## tetragonal Ba3In2O6 in I4/mmm, biaxial ε_∥ = +1%, (110) plane
M08-SO results
calculated E_g^dir: 5.067 eV

## Pb3SnO6 in R-3, at 1.5 GPa
PBEsol0 results
calculated E_g^dir: 3.503 eV

## monoclinic HgSb2Se2Cl2 in C2/m, +2.4% biaxial strain parallel to (001), zero out-of-plane strain
HSE06 results
calculated E_g^dir: 1.630 eV

## BaNiF6 in R-3m, +2% uniaxial strain along [1-100], other dimensions held
r2SCAN0 results
calculated E_g^dir: 4.945 eV

## orthorhombic YSc6GaN8 in Cmmm
GW (G0W0@HSE06) results
calculated E_g^dir: 1.396 eV

## zinc-blende cadmium(II) selenide
AM05 results
calculated E_g^dir: 0.672 eV
experiment: band gap 1.67 eV (zincblende)

## trigonal ordered In0.5Ga0.5S0.25Te0.75 in P3m1, biaxial ε_∥ = -3%, (0001) plane
HISS results
calculated E_g^dir: 1.733 eV

## rhombohedral ordered In0.5Al0.5Sb in R3m, ε_[11-20] = +0.8%, uniaxial
HSE06 results
calculated E_g^dir: 1.004 eV
strain energy E_s: 0.467 meV atom⁻¹
longitudinal stress in uniaxial tension (+) or compression (−): 0.580 GPa